Simulation summary

1. Al(C₂H₅)₂Cl(ads) → Al(C₂H₅)₂(ads) + Cl(ads) on RuAl(110) with mixed Al/Ru termination: optB88-vdW//rev-vdW-DF2 (remark: this method puts whole depositions too far uphill) reaction energy at infinite separation of the adsorbed species 0.17 eV
2. low-cristobalite SiO₂(101) carrying 4.9 single (Q³) SiOH groups per 100 Å², reaction O-BCl2* + H2O2 → O-BCl(OOH)* + HCl (co-reactant's ligand exchange; following O-H* + BCl3 → O-BCl2* + HCl; the grafted B is bonded to one O of the surface), 1.63 nm² surface cell: HSE06-D3(BJ)//r2SCAN+rVV10 with a ωB97M-V cluster correction (remark: not checked against measurements) adsorption energy E_ads of the reactant (negative = exothermic) -0.77 eV, E_rxn (non-interacting reactants to non-interacting products) -0.40 eV, ΔE (separated reactants → adsorbed products, before desorption) -0.85 eV, desorption energy E_des of the gaseous product 0.45 eV
3. AlH2(dmap) adsorbed on Ni(111), dmap: 1-dimethylamino-2-propoxide: rev-vdW-DF2 (remark: some starts fell apart, so it may be short-lived) ΔE_ZPE upon adsorption -0.04 eV, net QTAIM charge on the adsorbate 0.61 e, ΔΦ upon adsorption (1 adsorbate per 0.85 nm²) -1.35 eV, highest-frequency harmonic mode of the adsorbate 3048 cm⁻¹
4. a-Si₃N₄ with 4.3 NH₂/nm² and 4.3 NH/nm², etch step (*N)3SiF + HF(g) + HF(g) → (*N)2SiF2 + *NH + HF(g) (HF breaking the Si-N back bond, with a second HF as the proton's relay), attack on the 1.78 Å bond of the Si with pre-reaction bonds to F (1.60 Å) and N (1.73, 1.76, 1.78 Å), in a cell of 1.16 nm²: rev-vdW-DF2//r2SCAN+rVV10 (remark: not checked against measurements; a proton is already shared or passed in the adsorbed state; one patch of a glass that a learned potential made; one site of one small amorphous model; the surface is metastable, as it has a lower form) co-adsorption energy of the two reactant molecules (negative if bound) -1.56 eV